formula; case; theory; remark; Bader charge of the reacting H atom at the transition state [e]; Bader charge of the reacting Hf atom at the transition state [e]
amorphous HfO2 with 6.7 OH per nm²; "reaction O-H* + Hf(OtBu)4 → O-Hf(OtBu)3* + tBuOH (Hf(OtBu)4 = tetrakis(tert-butoxo)hafnium) at a full inhibitor layer of acetylacetone (enol) (bound by Hacac + OH* → C5H7O2* + H2O; 3.3 per nm²), less one molecule per cell,, 1.19 nm² cell"; r2SCAN+rVV10; "a surface atom is drawn up, over an unknown barrier; an unconfirmed saddle; one patch of a glass that a learned potential made"; 0.61; 2.69